CoGa₂Al₆ (#189), (10-10) slab, 5.9 Å film / r2SCAN+rVV10 / density of states within about 0.2 eV of the Fermi level 0.459 states/eV per atom
Ni3Au2CuSn6 (P-3m1), (10-10) surface, 10.6 Å film / DFT (LDA) / density of states within about 0.2 eV of the Fermi level 0.551 states/eV per atom
Ti4VGa5 (P4/mmm), (110) surface, 5.8 Å film / DFT-r2SCAN (remark: doubtful) / density of states within about 0.2 eV of the Fermi level 0.527 states/eV per atom / spin polarisation near the Fermi level -15.83 % / largest spin moment on one atom 2.191 μB
Fe, (0001)-oriented film, about 8 Å thick / MS0 / density of states within about 0.2 eV of the Fermi level 1.243 states/eV per atom / spin polarisation near the Fermi level -21.86 % / largest spin moment on one atom 2.527 μB
MoFe₄ (#87), (101) slab, 7.9 Å film / r2SCAN+rVV10 (remark: doubtful) / density of states within about 0.2 eV of the Fermi level 0.632 states/eV per atom / spin polarisation near the Fermi level 1.55 % / largest spin moment on one atom 2.978 μB
Ni3In4 (C2/m), (001) surface, 9.8 Å film / DFT-HSE06 / density of states within about 0.2 eV of the Fermi level 0.441 states/eV per atom
BaCo₂N₂ (#140), (101) slab, 7.5 Å film / HISS+SOC / density of states within about 0.2 eV of the Fermi level 0.141 states/eV per atom
AlB₂, (10-11)-oriented film, about 10 Å thick / PBEsol+SOC / density of states within about 0.2 eV of the Fermi level 0.099 states/eV per atom
ordered Ta₀.₅Nb₀.₅N (#189), (10-10) slab, 14.6 Å film / HSE12 / density of states within about 0.2 eV of the Fermi level 0.147 states/eV per atom
RbMnSe₂ (#119), (100) slab, 7.9 Å film / DFT-HSE06 / density of states within about 0.2 eV of the Fermi level 0.210 states/eV per atom / spin polarisation near the Fermi level 100 % / largest spin moment on one atom 4.251 μB
Ti3Co2Au3 (P-62m), (10-10) surface, 17.6 Å film / DFT-r2SCAN / density of states within about 0.2 eV of the Fermi level 0.801 states/eV per atom
RhCu₅ (#155) / r2SCAN+SOC / density of states within about 0.2 eV of the Fermi level 0.433 states/eV per atom
Ba₂SnBi₂ (#71), (001) slab, 10.2 Å film / DFT-r2SCAN / density of states within about 0.2 eV of the Fermi level 0.513 states/eV per atom
CoNi2 (Immm), (001) surface, 7.3 Å film / DFT-PBEsol / density of states within about 0.2 eV of the Fermi level 1.087 states/eV per atom / spin polarisation near the Fermi level -74.61 % / largest spin moment on one atom 1.740 μB
Co6Ni3Cu (Amm2), (010) surface, 12.3 Å film / DFT-r2SCAN / density of states within about 0.2 eV of the Fermi level 0.719 states/eV per atom / spin polarisation near the Fermi level -61.49 % / largest spin moment on one atom 2.122 μB
TiTe (#129), 2D slab, 4 layers / rVV10 / density of states within about 0.2 eV of the Fermi level 0.896 states/eV per atom
InBiO₂ (#166) / DFT-r2SCAN / density of states within about 0.2 eV of the Fermi level 0.136 states/eV per atom
CaPd₂InGa, (100)-oriented film, about 9 Å thick (on the ordered crystal's own axes), with Al for the outermost Ga / rev-vdW-DF2 / density of states within about 0.2 eV of the Fermi level 0.506 states/eV per atom
ScZnIn₂, (001)-oriented film, about 7 Å thick ({0001} on the underlying hexagonal axes), with Mg for the outermost In / DFT-r2SCAN / density of states within about 0.2 eV of the Fermi level 0.696 states/eV per atom
CoPdP (#129), (100) slab, 5.3 Å film / DFT-PBEsol / density of states within about 0.2 eV of the Fermi level 0.595 states/eV per atom
Zr₂VSe₆ (#148), 2D slab, 2 layers / r2SCAN+D3(BJ) (remark: doubtful: the run may have ended in a false, metastable or unconverged electronic or spin state) / density of states within about 0.2 eV of the Fermi level 0.295 states/eV per atom / spin polarisation near the Fermi level 74.90 % / largest spin moment on one atom 1.332 μB
La5Ir2Zn5, (100) film, about 12 Å thick (on the ordered crystal's own axes) / DFT-r2SCAN / density of states within about 0.2 eV of the Fermi level 0.853 states/eV per atom
Hf2MnB2 (P4/mbm), (101) surface, 7.3 Å film / DFT-PBEsol / density of states within about 0.2 eV of the Fermi level 0.611 states/eV per atom / spin polarisation near the Fermi level -14.47 % / largest spin moment on one atom 2.807 μB
Zr₃Ti₂Zn (#123), (110) slab, 4.3 Å film / DFT-r2SCAN / density of states within about 0.2 eV of the Fermi level 0.988 states/eV per atom